| Crystal | System | Theory | Remark | Energy of adsorption, negative when adsorption is favorable [eV] |
|---|---|---|---|---|
| AlMe3 adsorbed on α-quartz SiO2(0001) with 9.7 F per nm² | coverage 0.70 per nm², intact | ωB97M-V//r²SCAN+rVV10 | not checked against measurements; counts from the monomer, though the vapour can be largely dimers; at best metastable, as a reacted form is lower in r2SCAN+rVV10 | -0.45 |